Formula & Case & Method & Remark & ¹⁷O QCC (C_Q) [MHz] \\
\hline
glassy InGaZnO4 & O atom (bonded to 1 Ga and 2 Zn; 3.16 Å from the defect) at an O vacancy holding one H (charge -1; as H on metal; the missing O was bonded to 1 Ga and 2 Zn; nearest metals Ga at 1.8 Å, Zn at 2.1 Å, In at 2.5 Å, Zn at 3.0 Å and Zn at 3.4 Å) & LAK on r2SCAN geometries & such values missed their lab check; a learned potential made the glass; metals trap two of the electrons, and in HSE06 such forms are almost never as stable as charge +1; includes a lasting rearrangement of the glass & 4.82 \\